Computed values

DFT (PBEsol) run on ordered Sr0.375Ca0.625 (No. 65), La substituting for Ca (site 2 of 3), 1 out of 20 finished: substitution energy = 0.56 eV
r2SCAN+SOC run on YRh2B2C (No. 139), (100) facet, 7.5 Å thick finished: work function φ = 4.34 eV